Computed values

Calculations on Al on Si's site next to a vacancy of C in 3C-SiC (F-43m) (3C polytype, charge 0, spin 1/2, about Cs symmetry, nucleus: Si with 4 C at 1.88 to 1.90 Å, 3.04 Å from the atom with the most spin) with DD-PBE0 on HSE06 geometries (remark: the isotropic part lacks core polarization) yield a ²⁹Si isotropic hyperfine coupling constant of -17.0 MHz and an A_dip(²⁹Si) (A∥ = A_iso + 2A_dip) of -1.74 MHz.

With r2SCAN+rVV10, we obtain for one Kr atom in a-Nb₂O₅ (at one cell's bottleneck, in a ring of 7 Nb and 7 O atoms, centred 1.97 Å from the nearest atom of the undisturbed glass, closest contact Kr to O 2.72 Å, at the transition state) (remark: a learned potential made the glass; bonds of the glass change) a Bader topological charge of Kr of 0.03 e, a max. glass-atom displacement of 1.15 Å and a deformation energy of the glass of 2.18 eV.

Calculations on 1T-ZrS₂ monolayer, free-standing, with adjacent upper-face and lower-face S vacancies at minimum separation and one Cd atom (where it lands, in a periodic sheet of 46 atoms) with HSE06+rVV10 on r2SCAN+rVV10 geometries (remark: the spin state depends on the k-mesh) yield a HOMO energy relative to the vacuum level on the atom's side of -5.00 eV and a LUMO energy relative to the vacuum level on the atom's side of -4.65 eV.

With RPBE on rescaled r2SCAN geometries, we obtain for a free-standing 1.08 nm thick (0001) film of Os (P63/mmc) (5 atomic layers, with 7.7 Cl atoms/nm² adsorbed in an ordered layer on the top face, 300 K, current along [11-20]) (remark: not checked against measurements; the adsorbed atoms are so close that they probably repel and overlap) a conductance per unit width in the ballistic limit (Fermi energy shifted by -0.2 eV) of 14.3 G₀/nm, a conductance per unit width in the ballistic limit (Fermi energy shifted by -0.1 eV) of 15.5 G₀/nm, a conductance per unit width in the ballistic limit (Fermi energy shifted by +0.1 eV) of 16.2 G₀/nm and a conductance per unit width in the ballistic limit (Fermi energy shifted by +0.2 eV) of 17.1 G₀/nm.

With r2SCAN-D4/SMD//B3LYP-D4, we obtain for the splitting of GeF₃-H at the Ge-H bond by F⁻ under aqueous conditions (3 further explicit waters, etchant at 1 mol/L, associative path) (remark: this method missed its lab check; the change with temperature is unreliable; ωB97M-V's barriers for Ge and SiGe are far above those from measured etch rates) a log10 of the Eyring rate constant per bond (s⁻¹) at 80 °C and 1 M etchant of 0.9.

With r2SCAN on r2SCAN+rVV10 geometries, we obtain for a Cl atom (bonded to Si of the surface) of reacted SiH2Cl2 (split into ClH2Si (on Ge) and Cl (on Si)) on bare Si₀.₅Ge₀.₅(100) slab with surface dimers buckled in a p(2 × 2) pattern (coverage 0.82 per nm²) (remark: one random arrangement of the alloy; other products may be lower) a Bader atomic charge q(Cl) in the electronic ground state of -0.76 e, a Bader charge on core-ionised Cl, counting the hole's positive charge of -0.03 e and a Bader electron gain ΔN of the adsorbate in response to core ionization (overestimates the transferred charge) of 0.19.

With r2SCAN meta-GGA, we obtain for a Zn atom (bonded to 4 O; 2.87 Å from the defect) at an O vacancy holding one H (charge -1; as H on metal; the missing O was bonded to 2 In and 2 Zn; nearest metals Zn at 1.5 Å, In at 1.7 Å, Zn at 2.1 Å, In at 2.5 Å and In at 3.5 Å) in non-crystalline In–Ga–Zn oxide with [In]:[Ga]:[Zn] = 2:1:3 (remark: such values missed their lab check; a learned potential made the glass; it may ionize in a larger cell; metals trap two of the electrons, and in HSE06 such forms are almost never as stable as charge +1) a QCC C_Q for Zn-67 of -18.5 MHz and an EFG asymmetry parameter η of 0.43.

Calculations on a vacancy of Te next to interstitial H in ZnTe (F-43m) (charge +1, C2v symmetry, local vibrational mode: the highest of 4 found about its light atoms, an asymmetric Zn-H-Zn stretch) with PBEsol at r2SCAN's lattice (remark: rough, as the stretch pulls hard on its neighbours) yield an ω_harm (64-site cell, 1 k-point) of 1076 cm⁻¹.

With HSE06 hybrid DFT, we obtain for Pdᵢ in Bi₃SbTe₆ (R3̄m) (an ordered alloy, with the pure elements as reservoirs) (remark: a lower state may be missing; a hybrid suits this metal reservoir poorly; not checked against measurements) a defect formation energy at mid-gap of -0.15 eV, a most stable charge state with the Fermi level at midgap of 0.00 e and a charge-state 0 formation energy (E_F at the VB maximum) of -0.15 eV.

Calculations on substitutionally Hf-doped MgZnO₂ (Pmc21, 6.25% of Zn sites, 1.3×10²¹ cm⁻³) (ordered alloy, periodic array of neutral dopants, at the undoped r2SCAN lattice, no spin-orbit coupling) with LAK on r2SCAN geometries (remark: not checked against measurements) yield a theoretical bandgap of the undoped material of 2.852 eV and a theoretical energy gap between the highest occupied and lowest unoccupied bands of the doped cell on the k-point mesh of 0.861 eV.

With HSE06 hybrid DFT, we obtain for Moᵢ in rocksalt lead selenide (remark: a lower state may be missing; spin-orbit coupling matters here, and is left out; less sure for a partly filled d or f shell; a charge may not be stable; this method missed its lab check) a (3+/4+) thermodynamic transition level above the valence band edge of 0.23 eV, a (3+/4+) thermodynamic transition level below the conduction band edge of 0.49 eV, a (2+/3+) thermodynamic transition level above the valence band edge of 0.44 eV and a (2+/3+) thermodynamic transition level below the conduction band edge of 0.28 eV.

With DD-RSH-CAM, we obtain for Re_Zn in magnesium zinc selenide (MgZn₇Se₈) (F4̄3m) (an ordered alloy, on the 4b site with 4 Se neighbours at a mean 2.47 Å) (remark: spin-orbit coupling matters here, and is left out; less sure for a partly filled d or f shell; a charge may not be stable) a (2+/3+) thermodynamic transition level above the valence band edge of 0.27 eV and a (2+/3+) thermodynamic transition level below the conduction band edge of 2.93 eV.